First-principles data

1. rhombohedral Ba1 C2 O6 Pd1 (R3̄m): LAK near-Fermi-level density of states (DOS, window half-width ≈ 0.2 eV) 0.243 states/eV per atom
2. Nb3Al (P4/mmm), +4.5% shear strain between [110] and [001]: r²SCAN-L near-Fermi-level density of states (DOS, window half-width ≈ 0.2 eV) 0.654 states/eV per atom
3. orthorhombic P3 S1 Sc4 (Cmmm): DFT-LDA near-Fermi-level density of states (DOS, window half-width ≈ 0.2 eV) 0.211 states/eV per atom
4. orthorhombic Mo1 Ta4 Zr1 (Amm2), under biaxial strain of -3% in the (010) plane: DFT (PBEsol) near-Fermi-level density of states (DOS, window half-width ≈ 0.2 eV) 1.307 states/eV per atom, ΔE vs. the undeformed cell 24.51 meV/atom, mean biaxial stress (tension positive) -7.611 GPa